With PBEsol, we obtain for the band of the symmetric In-O stretch of OH bonded to In and Zr (mixed with the Zr-O stretch of OH bonded to In and Zr; antisymmetric Zn-O stretch of O bonded to two Zn and Zr; one mode per cell) at the reacting site after the step O-ZrCl3* + H2O → O-ZrCl2(OH)* + HCl (earlier: ZrCl4 binds at O-H and loses Cl as HCl) on amorphous InGaZnO<sub>4</sub> with a surface OH density of 6.9 nm⁻² (1.2 nm² surface cell) (remark: one small patch, and a learned potential made the glass; other bonds also changed, which the equation doesn't show; the product may have lower forms) an avg. bond length (stretching bonds) of 2.197 angstrom.
Calculations on C bound to the Ta vacancy in tantalum disilicide (P6<sub>2</sub>22) with r2SCAN+rVV10 on rescaled r2SCAN geometries (remark: not checked against measurements) yield a log₁₀ c<sub>v</sub> for 50% C trapping at 100 °C (c<sub>v</sub> in vacancies per host atom) of -15.8, a log₁₀ c<sub>v</sub> for 50% C trapping at 400 °C (c<sub>v</sub> in vacancies per host atom) of -9.2 and a log₁₀ c<sub>v</sub> for 50% C trapping at 800 °C (c<sub>v</sub> in vacancies per host atom) of -6.1.
Calculations on the aqueous cleavage of the Ti-O bond of Ti(OH)3-OTi(OH)3 (a cluster model of TiO2) by F⁻ (2 further explicit waters, etchant at 1 mol/L, a path on which the metal first binds the new group) with ωB97M-V/SMD//B3LYP-D4 (remark: this method missed its lab check; the metal has fewer neighbors than in many solids, so may react far more easily than its film; the metal may hold too few waters; ωB97M-V's barriers on metals are below measured ones; forms with a further bridge, which can be much lower, were left out) yield a free energy of activation ΔG<sub>act</sub> (25 °C, max. rise from reactants or any prior minimum) of 41.4 kJ mol⁻¹ and a log10(k<sub>Eyring</sub>/s⁻¹) per bond at 25 °C with 1 mol/L etchant of 5.5.
Calculations on the gas-phase protolysis SiH(N(CH3)2)3 + N2H4 → Si(N(CH3)2)3(NHNH2) + H2 with ωB97X-D3(BJ) yield an entropy of reaction at 298 K and 1 bar of -49.3 J/(mol K) and a ZPE contribution to the enthalpy of reaction of -18.6 kJ mol⁻¹.
Calculations on a vacancy of Ga in zinc-blende GaP (F-43m) (net spin 2 μB at charge -1 and 1 μB at charge -2) with r2SCAN (remark: this method missed its lab check) yield a (1-/2-) thermodynamic transition level above the valence band edge of 0.64 eV and a (1-/2-) thermodynamic transition level below the conduction band edge of 1.20 eV.
With r2SCAN, we obtain for a Ga atom (with a share of the trapped electrons; neighbours O at 1.90, 1.99, 2.02 and 2.04 Å; nearest metal In at 2.85 Å; 1.82 Å from the defect) at an O vacancy (charge 0; the missing O was bonded to 1 In and 2 Ga; nearest metals In at 1.4 Å, Ga at 1.8 Å, Ga at 2.3 Å, In at 3.5 Å and In at 3.5 Å) in amorphous phase of In-Ga-Zn-O with 3:1:1 cation stoichiometry (remark: a learned potential made the glass; it may ionize in a larger cell) a s-electron gain inside the atomic sphere vs. the same atom with no defect of 0.07.
Calculations on gaseous Hthd (name: 2,2,6,6-tetramethyl-3,5-heptanedione (enol)) with binary-encounter-Bethe (BEB) theory on G0W0 levels//ωB97X-D3(BJ) (remark: this method missed its lab check) yield a maximum total electron-impact ionization cross section of 32.8 Å².
Calculations on interstitial H in amorphous In2O3 (in cells of 150 atoms) (150-atom sample no. 4) with r2SCAN + transition-state theory (remark: a learned potential made the glass; the activation energy is too high, to judge by measurements on In-Ga-Zn oxides) yield an effective activation energy of defect diffusion, charge state +1, 100 to 400 °C of 1.16 eV and a base-10 logarithm of the diffusivity prefactor D<sub>0</sub> in cm²/s in the +1 charge state, 100–400 °C of -1.7.
Calculations on a Ga vacancy with added 3 H near the interface of Al2SiO5 on GaN(0001) (3.5 Å into the GaN from interface 1, the Ga face, (0001), of GaN against Al2SiO5) with HSE06 (remark: one site in one model) yield a net spin moment of the cell at charge +1 of 1 Bohr magnetons and a max. Hirshfeld spin per atom (N, q = +1) of 0.73 Bohr magnetons.
Calculations on gaseous NH2I (name: iodoamine) with binary-encounter-Bethe (BEB) theory on G0W0 levels//ωB97X-D3(BJ) (remark: not checked against measurements) yield a k<sub>ion</sub> (Maxwellian electrons, k<sub>BT</sub> = 2 eV) of 4e-16 m³/s, a k<sub>ion</sub> (Maxwellian electrons, k<sub>BT</sub> = 3 eV) of 2.8e-15 m³/s, a k<sub>ion</sub> (Maxwellian electrons, k<sub>BT</sub> = 5 eV) of 1.5e-14 m³/s and a k<sub>ion</sub> (Maxwellian electrons, k<sub>BT</sub> = 10 eV) of 6.9e-14 m³/s.
Calculations on the reaction SiH3CH3* → SiH2CH3* + H* on Si-terminated C54-TiSi2(111) precovered with 8.8 Si per nm² (1.36 nm² cell) with r2SCAN+rVV10//rev-vdW-DF2 (remark: not checked against measurements) yield a reaction energy relative to isolated adsorbed species, without coadsorbate interactions of -0.79 eV.
With RPBE, we obtain for Nb at the coincidence interface of Cu(111) with N-terminated WC-type TaN(0001) (one solute atom per 0.66 nm², matched at 4:3 surface cells, rotated by 30°, TaN strained by -0.6% and -0.6%) (remark: the same calculation in r2SCAN missed its lab check; an idealized interface, with no sites tried inside the TaN; may depend strongly on the coverage; the two sides sheared, so it depends on the coverage; the fracture surfaces are metastable) a Rice-Wang ΔW<sub>sep</sub> per solute, solute retained on the cleaved Cu surface (< 0 embrittling) of 2.95 eV.
Calculations on a Zn atom (bonded to 3 O; to 4 O without the defect; 2.04 Å from the defect) at an O vacancy (charge 0; the missing O was bonded to 5 Zn; nearest metals Zn at 1.7 Å, Zn at 1.8 Å, Zn at 2.0 Å, Zn at 2.1 Å and Zn at 2.5 Å) in indium zinc oxide (amorphous, 1 In per 2 Zn) with r2SCAN (remark: not checked against measurements; a learned potential made the glass; it may ionize in a larger cell; with the core hole its sign may differ) yield a Zn 1s XPS binding energy shift (initial-state approximation) referenced to the mean of all Zn sites in the defect-free film of 0.56 eV and an initial-state contribution to the Zn 1s binding energy shift, referenced to the same atom with no defect present of 0.31 eV.
Calculations on an O atom (neighbours Ga at 1.84 Å (which has 4 O), Ga at 1.87 Å (4 O), Ga at 2.05 Å (5 O), Zn at 2.37 Å (6 O)) in gallium zinc oxide (amorphous, 2 Ga per 1 Zn) (quenched, defect-free, sample ID 3, 1 eV broadening applied, energy calibrant: measured ZnO peak) with r2SCAN with a full core hole (remark: not checked against measurements; a learned potential made the glass) yield a σ<sub>peak</sub> (O K-edge absorption, 1st of 2 peaks) of 1.17 Mb and an O K-edge XAS intensity at the top of peak 2 of 2 (as a cross section) of 0.94 Mb.
With r2SCAN, we obtain for an O atom (bonded to 1 In and 2 Ga; 2.85 Å from the defect) at an O vacancy holding one H (charge -1; as H on metal; the missing O was bonded to 1 In and 3 Ga; nearest metals Ga at 1.7 Å, Ga at 1.9 Å, Ga at 2.2 Å, In at 2.5 Å and Ga at 3.4 Å) in indium gallium oxide (amorphous, 1 In per 2 Ga) (remark: not checked against measurements; a learned potential made the glass; it may ionize in a larger cell; metals trap two of the electrons, and in HSE06 such forms are almost never as stable as charge +1; without the cell's charged background, about 0.2 eV higher per unit of positive charge; with the core hole its sign may differ) an O 1s XPS binding energy shift (initial-state approximation) referenced to the mean of all O sites in the defect-free film of -0.38 eV and an initial-state contribution to the O 1s binding energy shift, referenced to the same atom with no defect present of -0.18 eV.
Calculations on near-interface O interstitial in the m-HfO<sub>2</sub>(001)/a-SiO<sub>2</sub> stack (2.3 Å into the monoclinic HfO2 from interface 2, bonded to 3 Hf at charge 0, bonded to 3 Hf at charge -2) with HISS (remark: one site in one model; a metastable level in HSE06; the defect moves or rebonds away from this site; its depth differs with its charge; the same calculation in HSE06 missed its lab check) yield a thermodynamic transition level ε(-1/-2) referenced to the valence band maximum of monoclinic HfO<sub>2</sub> of 2.46 eV.